Pb2ScNbO6 in #38
functional: PBEsol
hole mass (harmonic mean over directions): 0.570 m_e